Calculated properties

Calculations on K2ZrTaC6 (Fm-3m) with DFT (r2SCAN) (remark: doubtful) yield a DOS near EF (about ±0.2 eV) of 0.610 states/eV per atom.
With PET-OMat-S (machine-learned potential), we obtain for TiCoPtAl (F-43m, no. 216) (+1.2% [001] uniaxial strain) an energy relative to the unstrained structure of 0.655 meV/atom and a uniaxial stress (tension positive) of 1.082 GPa.
With hybrid DFT (HSE06), we obtain for FeCoNi4Zn2C2 (I4/mmm, no. 139) an elastic constant C33 of 511.8 GPa, an elastic constant C44 of 100.3 GPa, a Poisson's ratio (Hill) of 0.300, a longitudinal wave speed cL in a polycrystal of 6.665 km s⁻¹, a transverse wave speed cT in a polycrystalline solid of 3.561 km s⁻¹ and a Debye temperature derived from elastic moduli of 545.4 K.
With SCAN, we obtain for Ni2Sn3 (P-3m1, no. 164) (remark: doubtful: it includes the strain energy of another functional's geometry) a formation energy of -0.03 eV per atom.
Calculations on MgFeCu2N (P4/mmm, no. 123) with DFT (PBEsol) yield an average volume per atom of 11.7 Å³/atom.
With DFT (PBEsol), we obtain for YNiAlGa (Cmc21, no. 36) a formation energy of -0.68 eV per atom.
Calculations on rock-salt yttrium mononitride (-1.6% (110) biaxial strain) with MACE-MPA-0+D3(BJ) (machine-learned potential) (remark: without LO-TO splitting) yield a highest phonon wavenumber at q = 0 (without LO–TO splitting) of 271 cm-1.
With DFT (r2SCAN), we obtain for KC2N2I (C2/m, no. 12) (-1% [010] uniaxial strain) a cell length a of 7.371 Å, a b of 4.484 Å, a lattice parameter c of 9.059 Å, a density of 2.422 g cm⁻³, a mean nearest-neighbour (NN) spacing of 1.633 Å and a minimum first-shell coordination distance d_min of K of 2.847 Å.
Calculations on ordered Zr0.5Ti2.5S4 (Cmmm, no. 65) (+3% [001] uniaxial strain, lateral dimensions fixed) with DFT (PBEsol) (remark: doubtful) yield an energy relative to the unstrained structure of 8.955 meV/atom.
With DFT (r2SCAN), we obtain for Cr8Os (I4/mmm, no. 139) a density of 9.634 g cm⁻³, a mean nearest-neighbour (NN) spacing of 2.419 Å, a cell length a of 8.561 Å, a lattice parameter c of 2.851 Å and a ⟨dNN⟩ (Os site, 14-fold coordination) of 2.672 Å.
Calculations on CSi5 (C222, no. 21) (+3% (010) biaxial strain) with DFT (r2SCAN) yield a longest Si–neighbour distance in the first coordination sphere of 2.365 Å and a strain perpendicular to the (010) plane of -2.256 %.
With DFT (PBEsol), we obtain for MnPt3Ni12 (P4/mmm) a DOS near EF (about ±0.4 eV) of 1.431 states/eV per atom, a degree of spin polarisation around EF of -36.94 %, a VRH shear modulus G of 101.2 GPa, a Hill Young's modulus EH of 263.8 GPa, an elastic constant C11 of 307.4 GPa and an elastic constant C12 of 185.4 GPa.